Simulation summary

Nb_Ti in trigonal Hf4TiS10 [P-3m1, trigonal] (substitution level 1/4) was studied in HSE06+D3(BJ) (remark: doubtful), where its theoretical widest gap in the density of states around EF equals 0.544 eV, its total spin moment per cell equals 1 μB and its max. atomic spin moment ms equals 0.480 μB.